DFT results

Within DFT (PBEsol), Sn2CrTe2F2 (P-4m2) (remark: not the ground state) is found to have a density of states within about 0.4 eV of the Fermi level of 0.536 states/eV per atom and a largest spin moment on one atom of 3.408 μB.
Within DFT (r2SCAN), Re13Fe3 (Amm2) is found to have a density of states within about 0.4 eV of the Fermi level of 0.771 states/eV per atom, a spin polarisation near the Fermi level of -5.51 % and a largest spin moment on one atom of 2.203 μB.
Ta5NbS8 (Pm, No. 6) (pressure: 1.5 GPa) was studied in DFT (PBEsol), where its density of states within about 0.4 eV of the Fermi level equals 0.361 states/eV per atom.
Within DFT (LDA), Sc2AuIn8 (P4/mmm, No. 123) is found to have a density of states within about 0.4 eV of the Fermi level of 0.461 states/eV per atom.
BaPbHfNbO6 (I-4m2, No. 119) was studied in vdW-DF3-opt1 (remark: doubtful: the average over energy may be far from the value at the Fermi level itself, and can even change the other way), where its density of states within about 0.4 eV of the Fermi level equals 0.320 states/eV per atom.
TaNb2Ni2Al7 (Cm) (at 4 GPa) was studied in AM05, where its density of states within about 0.4 eV of the Fermi level equals 0.598 states/eV per atom.
Within hybrid DFT (HSE06), Mo2C (Pbcn) is found to have a density of states within about 0.4 eV of the Fermi level of 0.425 states/eV per atom.
Hf4SnSe5Te5 (P3m1, No. 156) was studied in hybrid DFT (HSE06), where its density of states within about 0.4 eV of the Fermi level equals 0.118 states/eV per atom.